{"compound": "ReGaSi (rhenium gallium silicide)", "space_group": "P4/nmm", "system": "(001) surface plane", "method": "learned potential, on a structure that it relaxed and DFT didn't", "E_ads(C) from an ML potential on its own relaxed geometry without DFT relaxation [eV]": 2.54, "E_ads(O) from an ML potential on its own relaxed geometry without DFT relaxation [eV]": 0.17, "E_ads(C) − E_ads(O) from an MLIP (MLIP-relaxed structure, no DFT relaxation) [eV]": 2.37}
{"compound": "SmNiSb (samarium nickel antimonide)", "space_group": "P63/mmc", "system": "(10-12) surface plane", "method": "learned potential, on a structure that it relaxed and DFT didn't", "E_ads(C) from an ML potential on its own relaxed geometry without DFT relaxation [eV]": 2.32, "MLIP adsorption energy of CH3 at the MLIP-relaxed geometry, without DFT relaxation [eV]": -0.07, "adsorption energy difference (C minus CH3) from a machine-learning interatomic potential at its own optimized geometry without DFT reoptimization [eV]": 2.38}
{"compound": "HfPd3", "space_group": "Pm-3m", "system": "(111) surface", "method": "learned potential, on a structure that it relaxed and DFT didn't", "E_ads(C) from an ML potential on its own relaxed geometry without DFT relaxation [eV]": 3.81, "MLIP adsorption energy of CH3 at the MLIP-relaxed geometry, without DFT relaxation [eV]": 0.47, "adsorption energy difference (C minus CH3) from a machine-learning interatomic potential at its own optimized geometry without DFT reoptimization [eV]": 3.34}
{"compound": "Ho2NiCuSb2", "space_group": "P-4m2", "system": "(001) surface", "method": "learned potential, on a structure that it relaxed and DFT didn't", "E_ads(C) from an ML potential on its own relaxed geometry without DFT relaxation [eV]": 3.26, "MLIP adsorption energy of CH3 at the MLIP-relaxed geometry, without DFT relaxation [eV]": -0.44, "adsorption energy difference (C minus CH3) from a machine-learning interatomic potential at its own optimized geometry without DFT reoptimization [eV]": 3.70}
{"compound": "half-Heusler ZrCoSb", "space_group": "F-43m", "system": "(100) surface", "method": "learned potential, on a structure that it relaxed and DFT didn't", "E_ads(C) from an ML potential on its own relaxed geometry without DFT relaxation [eV]": 2.84, "MLIP adsorption energy of CH3 at the MLIP-relaxed geometry, without DFT relaxation [eV]": -0.34, "adsorption energy difference (C minus CH3) from a machine-learning interatomic potential at its own optimized geometry without DFT reoptimization [eV]": 3.19}
{"compound": "γ-Ni31Si12", "system": "(10-10) surface plane", "method": "learned potential, on a structure that it relaxed and DFT didn't", "E_ads(C) from an ML potential on its own relaxed geometry without DFT relaxation [eV]": 1.42, "E_ads(O) from an ML potential on its own relaxed geometry without DFT relaxation [eV]": -0.44, "E_ads(C) − E_ads(O) from an MLIP (MLIP-relaxed structure, no DFT relaxation) [eV]": 1.86}
{"compound": "CoP2", "space_group": "P21/c", "system": "(100) surface", "method": "learned potential, on a structure that it relaxed and DFT didn't", "E_ads(C) from an ML potential on its own relaxed geometry without DFT relaxation [eV]": 3.69, "MLIP adsorption energy of CH3 at the MLIP-relaxed geometry, without DFT relaxation [eV]": -0.16, "adsorption energy difference (C minus CH3) from a machine-learning interatomic potential at its own optimized geometry without DFT reoptimization [eV]": 3.84}
{"compound": "YRhSn2", "space_group": "Cmcm", "system": "(010) surface", "method": "learned potential, on a structure that it relaxed and DFT didn't", "E_ads(C) from an ML potential on its own relaxed geometry without DFT relaxation [eV]": 3.22, "MLIP adsorption energy of CH3 at the MLIP-relaxed geometry, without DFT relaxation [eV]": 1.29, "adsorption energy difference (C minus CH3) from a machine-learning interatomic potential at its own optimized geometry without DFT reoptimization [eV]": 1.92}
{"compound": "LaIrSn", "space_group": "P-62m", "system": "(11-21) surface", "method": "learned potential, on a structure that it relaxed and DFT didn't", "E_ads(C) from an ML potential on its own relaxed geometry without DFT relaxation [eV]": 2.30}
{"compound": "Rh3In3Ge4", "space_group": "Im-3m", "system": "(111) surface", "method": "learned potential, on a structure that it relaxed and DFT didn't", "E_ads(C) from an ML potential on its own relaxed geometry without DFT relaxation [eV]": 3.53, "MLIP adsorption energy of CH3 at the MLIP-relaxed geometry, without DFT relaxation [eV]": 0.36, "adsorption energy difference (C minus CH3) from a machine-learning interatomic potential at its own optimized geometry without DFT reoptimization [eV]": 3.17}